DFT (r2SCAN) gives a hydrogen interstitial adjacent to interstitial oxygen in orthorhombic hafnium oxide [Pca2₁, orthorhombic] (charge +1, at a 3-fold site of O, C1 symmetry, atom: the defect's O, with 1 O and 3 Hf as neighbours) (remark: the structure may be metastable in r2SCAN) a highest single-atom vibrational wavenumber with all other atoms frozen of 729 1/cm, a second-highest vibrational wavenumber from the single-atom partial Hessian (all other atoms frozen) of 568 1/cm and an Einstein wavenumber along the softest principal axis (all other atoms fixed) of 284 1/cm.
DFT (r2SCAN) gives sulfur substituting for oxygen adjacent to a hydrogen interstitial in alpha-quartz silica [P3₂21, trigonal] (charge +1, C1 symmetry, atom: the defect's H, with 1 S as neighbours) a highest single-atom vibrational wavenumber with all other atoms frozen of 2388 1/cm, a second-highest vibrational wavenumber from the single-atom partial Hessian (all other atoms frozen) of 847 1/cm and an Einstein wavenumber along the softest principal axis (all other atoms fixed) of 712 1/cm.
DFT (r2SCAN) gives F on N's site next to interstitial H in wurtzite GaN [P63mc] (charge +1, C1 symmetry, atom: the defect's F, with 2 Ga and 1 H as neighbours) a highest single-atom vibrational wavenumber with all other atoms frozen of 438 1/cm, a second-highest vibrational wavenumber from the single-atom partial Hessian (all other atoms frozen) of 371 1/cm and an Einstein wavenumber along the softest principal axis (all other atoms fixed) of 133 1/cm.
DFT (r2SCAN) gives calcium substituting for aluminum adjacent to a hydrogen interstitial in sapphire (alumina) (charge +1, C1 symmetry, atom: the defect's H, with 1 O and 1 Ca as neighbours) a highest single-atom vibrational wavenumber with all other atoms frozen of 3058 1/cm, a second-highest vibrational wavenumber from the single-atom partial Hessian (all other atoms frozen) of 1363 1/cm and an Einstein wavenumber along the softest principal axis (all other atoms fixed) of 964 1/cm.
DFT (r2SCAN) gives a substitutional selenium dopant adjacent to a nitrogen interstitial in silicon (charge +1, Cs symmetry, atom: the defect's N, with 3 Si as neighbours) a highest single-atom vibrational wavenumber with all other atoms frozen of 949 1/cm, a second-highest vibrational wavenumber from the single-atom partial Hessian (all other atoms frozen) of 577 1/cm and an Einstein wavenumber along the softest principal axis (all other atoms fixed) of 251 1/cm.
DFT (r2SCAN) gives boron substituting for carbon adjacent to an oxygen interstitial in 4H-silicon carbide (4H polytype, charge -1, Cs symmetry, atom: the defect's B, with 1 O and 3 Si as neighbours) a highest single-atom vibrational wavenumber with all other atoms frozen of 961 1/cm, a second-highest vibrational wavenumber from the single-atom partial Hessian (all other atoms frozen) of 839 1/cm and an Einstein wavenumber along the softest principal axis (all other atoms fixed) of 756 1/cm.
DFT (r2SCAN) predicts that carbon substituting for nitrogen in β-silicon nitride (charge -1, Cs symmetry, atom: the defect's C, with 3 Si as neighbours) has a highest single-atom vibrational wavenumber with all other atoms frozen of 1072 1/cm, a second-highest vibrational wavenumber from the single-atom partial Hessian (all other atoms frozen) of 975 1/cm and an Einstein wavenumber along the softest principal axis (all other atoms fixed) of 388 1/cm.
DFT (r2SCAN) gives Al on Ga's site in InGaZnO4 [P2/m] (Ga and Zn ordered in rows, charge 0, Cs symmetry, atom: the defect's Al, with 5 O as neighbours) a highest single-atom vibrational wavenumber with all other atoms frozen of 507 1/cm, a second-highest vibrational wavenumber from the single-atom partial Hessian (all other atoms frozen) of 495 1/cm and an Einstein wavenumber along the softest principal axis (all other atoms fixed) of 351 1/cm.